Simulation summary

formula  symmetry  functional  result
Ag3HBr4  P21, No. 4  r²SCAN+rVV10 shifted to the HSE06 gap  refractive index extrapolated to infinite wavelength 2.10; high-frequency dielectric constant 4.39; n at 589 nm 2.19; double refraction at long wavelengths 0.105; refractive-index anisotropy at 589 nm 0.126; optical absorption edge at 1 μm⁻¹ (direct transitions only) 2.76 eV
NiCrO4  C2/m  r²SCAN+U shifted to the HSE06 gap  refractive index extrapolated to infinite wavelength 2.30; high-frequency dielectric constant 5.31; n at 589 nm 2.44; double refraction at long wavelengths 0.061; refractive-index anisotropy at 589 nm 0.058; constringence 12
Sr2CaMoO6  C2/m, No. 12  r²SCAN shifted to the HSE06 gap  refractive index extrapolated to infinite wavelength 2.11; high-frequency dielectric constant 4.44; n at 589 nm 2.19; double refraction at long wavelengths 0.022; refractive-index anisotropy at 589 nm 0.027; constringence 18
Bi3AsSe3  P21/m, No. 11  r²SCAN+rVV10 shifted to the HSE06 gap  refractive index extrapolated to infinite wavelength 5.45; high-frequency dielectric constant 29.7; n at 589 nm 4.01; double refraction at long wavelengths 0.443; refractive-index anisotropy at 589 nm 0.377; optical absorption edge at 1 μm⁻¹ (direct transitions only) 0.82 eV
CuFe3(PO4)4  Pm, No. 6  r²SCAN+U shifted to the HSE06 gap  refractive index extrapolated to infinite wavelength 2.06; high-frequency dielectric constant 4.25; n at 589 nm 2.11; double refraction at long wavelengths 0.377; refractive-index anisotropy at 589 nm 0.813; optical absorption edge at 1 μm⁻¹ (direct transitions only) 1.63 eV
Rb2CaGeBr6  Fm-3m, No. 225  r²SCAN+rVV10 shifted to the HSE06 gap  refractive index extrapolated to infinite wavelength 1.90; high-frequency dielectric constant 3.60; n at 589 nm 1.97; constringence 18; optical absorption edge at 1 μm⁻¹ (direct transitions only) 4.06 eV; calculated absorption edge offset above E_g 0.01 eV
PbSnTeO6  P-31c, No. 163  r²SCAN shifted to the HSE06 gap  refractive index extrapolated to infinite wavelength 1.99; high-frequency dielectric constant 3.97; n at 589 nm 2.05; double refraction at long wavelengths 0.004; refractive-index anisotropy at 589 nm 0.005; constringence 24
RbTlAgCl3  P21/m, No. 11  r²SCAN+rVV10 shifted to the HSE06 gap  refractive index extrapolated to infinite wavelength 1.83; high-frequency dielectric constant 3.35; n at 589 nm 1.88; double refraction at long wavelengths 0.022; refractive-index anisotropy at 589 nm 0.032; constringence 22